{"formula": "AlCl3 adsorbed on OH-terminated amorphous SiO2 (4.1 OH nm⁻²)", "case": "0.69 intact molecules per nm²", "xc": "RPBE-D3//r²SCAN+rVV10", "remark": "the same calculation in r2SCAN+rVV10 missed its lab check; one small patch, and a learned potential made the glass; counts from the monomer, though the vapour can be largely dimers; the surface is metastable, as it has a lower form", "adsorption energy (negative if bound) [eV]": -1.52}
{"formula": "Si2Cl6 on the mixed silicon/titanium-terminated Ti5Si3 (0001) surface", "xc": "optB88-vdW//rev-vdW-DF2", "remark": "the same calculation in rev-vdW-DF2 missed its lab check; the program warned about an electronic state; some starts fell apart, so it may be short-lived", "adsorption energy (negative if bound) [eV]": -1.22, "formation energy (against HCl(g), SiH4(g) and H2(g)) [eV]": -6.14}
{"formula": "SiH2Cl2/α-Al2O3(0001) (clean surface)", "case": "0.73 intact molecules per nm²", "xc": "r²SCAN+rVV10", "remark": "not checked against measurements; at best metastable, as a reacted form is lower in r2SCAN+rVV10", "adsorption energy (negative if bound) [eV]": -0.93}
{"formula": "HCl adsorbed on Si-terminated Mo3Si(110)", "xc": "r²SCAN+rVV10//rev-vdW-DF2", "remark": "the same calculation in rev-vdW-DF2 missed its lab check", "adsorption energy (negative if bound) [eV]": -0.32}
{"formula": "HfCp(NMe2)3 adsorbed on chlorinated monoclinic HfO2(-111), with 2.3 terminal Cl and 6.9 bridging Cl per nm²", "case": "0.76 intact molecules per nm²", "xc": "ωB97M-V//r²SCAN+rVV10", "remark": "not checked against measurements", "adsorption energy (negative if bound) [eV]": -0.87}
{"formula": "GeH4 adsorbed on Si0.5Ge0.5(100)-(2×1), with one H on each dimer atom", "case": "coverage 0.82 per nm², intact", "xc": "rev-vdW-DF2//r²SCAN+rVV10", "remark": "not checked against measurements; one random arrangement of the alloy", "adsorption energy (negative if bound) [eV]": -0.20}
{"formula": "MoOCl adsorbed on Si-terminated hexagonal MoSi2(10-11)", "xc": "RPBE//rev-vdW-DF2", "remark": "the same calculation in rev-vdW-DF2 missed its lab check", "adsorption energy (negative if bound) [eV]": -3.91, "formation energy (against Mo(s), HCl(g), H2O(g) and H2(g)) [eV]": -1.17}
{"formula": "Ni(CO)4 adsorbed on the Ni (111) facet", "xc": "optB88-vdW//rev-vdW-DF2", "remark": "the same calculation in rev-vdW-DF2 missed its lab check; some starts fell apart, so it may be short-lived", "adsorption energy (negative if bound) [eV]": -2.69, "formation energy (against Ni(s), CH4(g), H2O(g) and H2(g)) [eV]": 5.08}
{"formula": "adsorbed SiF4 on clean InP(110)", "case": "0.68 intact molecules per nm²", "xc": "HSE06-D3//r²SCAN+rVV10", "remark": "the same calculation in r2SCAN+rVV10 missed its lab check", "adsorption energy (negative if bound) [eV]": -0.47}
{"formula": "HfCl4 on F-terminated monoclinic ZrO2(-111), 18.0 F per nm²", "case": "0.75 intact molecules per nm²", "xc": "RPBE-D3//r²SCAN+rVV10", "remark": "not checked against measurements; the surface is metastable, as it has a lower form; a bond of the surface opens", "adsorption energy (negative if bound) [eV]": -0.20}
{"formula": "AlH3(N(CH3)3) adsorbed on Mo(110) precovered with 5.3 Br per nm²", "case": "supercell area of 1.12 nm²", "xc": "optB88-vdW//rev-vdW-DF2", "remark": "the same calculation in rev-vdW-DF2 missed its lab check on clean surfaces; the layer rearranges into a higher form than its reference, and a lower one may exist; it may split as it lands", "adsorption energy (negative if bound) [eV]": -2.79}
{"formula": "Hf(NMe2)4 adsorbed on fluorinated wurtzite ZnO(10-10), with 11.9 F per nm²", "case": "coverage 0.50 per nm², intact", "xc": "HSE06-D3//r²SCAN+rVV10", "remark": "not checked against measurements; the surface is metastable, as it has a lower form; a bond of the surface opens", "adsorption energy (negative if bound) [eV]": -2.70}
{"formula": "HfI4 on bare TiO2 anatase (101)", "case": "0.86 intact molecules per nm²", "xc": "rev-vdW-DF2//r²SCAN+rVV10", "remark": "not checked against measurements", "adsorption energy (negative if bound) [eV]": -2.03}
{"formula": "(2,4-dimethylpentadienyl)(ethylcyclopentadienyl)ruthenium adsorbed on diamond(100)-(2×1), with one H on each dimer atom", "case": "0.99 intact molecules per nm²", "xc": "RPBE-D3//r²SCAN+rVV10", "remark": "not checked against measurements", "adsorption energy (negative if bound) [eV]": -0.70}
{"formula": "CF4 adsorbed on the bare (110) facet of Ta", "case": "0.81 intact molecules per nm²", "xc": "rev-vdW-DF2", "remark": "the same calculation in r2SCAN+rVV10 missed its lab check; the program warned about an electronic state", "adsorption energy (negative if bound) [eV]": -0.13}
{"formula": "CH3F* on Al-terminated RuAl(100)", "xc": "optB88-vdW//rev-vdW-DF2", "remark": "the same calculation in rev-vdW-DF2 missed its lab check", "adsorption energy (negative if bound) [eV]": -0.34, "formation energy (against CH4(g), HF(g) and H2(g)) [eV]": 0.73}
{"formula": "HfCp(NMe2)3 adsorbed on bare bixbyite Y2O3(111)", "case": "0.52 intact molecules per nm²", "xc": "HSE06-D3//r²SCAN+rVV10", "remark": "not checked against measurements", "adsorption energy (negative if bound) [eV]": -3.18}
{"formula": "SiH3(NMe2) adsorbed on β-Si3N4(0001) with 6.0 NH2 and 6.0 NH per nm²", "case": "coverage 0.67 per nm², intact", "xc": "RPA+rSE@PBEsol//r²SCAN+rVV10", "remark": "not checked against measurements", "adsorption energy (negative if bound) [eV]": -0.37}
{"formula": "Cl2 on fluorinated β-phase Ga2O3(010) with terminal and bridging F densities of 2.9 and 8.7 nm⁻²", "case": "0.73 intact molecules per nm²", "xc": "ωB97M-V//r²SCAN+rVV10", "remark": "not checked against measurements; the surface is metastable, as it has a lower form", "adsorption energy (negative if bound) [eV]": -0.54}
{"formula": "HfCp(NMe2)3 adsorbed on bare TiN(111), ending in Ti", "case": "0.68 intact molecules per nm²", "xc": "r²SCAN+rVV10", "remark": "this method missed its lab check; partly dissociated, with a bond stretched by over 18%; the slab's magnetism is unchecked; the slab's magnetism is probably much exaggerated; at best metastable, as a reacted form is lower in r2SCAN+rVV10", "adsorption energy (negative if bound) [eV]": -3.38}
{"formula": "CF2/Si(111):Cl, with each top-layer Si bonded to a single Cl", "case": "0.87 intact molecules per nm²", "xc": "r²SCAN+rVV10", "remark": "not checked against measurements; at best metastable, as a reacted form is lower in r2SCAN+rVV10", "adsorption energy (negative if bound) [eV]": -0.14}
{"formula": "Al(CH3CH(CH2)CH3)F2 adsorbed on Al/Ir-terminated IrAl(110)", "xc": "rev-vdW-DF2", "remark": "this method missed its lab check", "adsorption energy (negative if bound) [eV]": -2.21, "formation energy (against Al(s), CH4(g), HF(g) and H2(g)) [eV]": -2.33}
{"formula": "RuOF adsorbed on Ru(0001) already carrying 5.9 I adatoms per square nanometre", "case": "supercell area of 1.02 nm²", "xc": "optB88-vdW//rev-vdW-DF2", "remark": "the same calculation in rev-vdW-DF2 missed its lab check on clean surfaces", "adsorption energy (negative if bound) [eV]": -3.97, "change in adsorption energy from the clean surface (positive if weaker) [eV]": 0.93}
{"formula": "H2O on the clean bixbyite In2O3(111) surface", "case": "0.56 intact molecules per nm²", "xc": "r²SCAN+rVV10", "adsorption energy (negative if bound) [eV]": -1.00}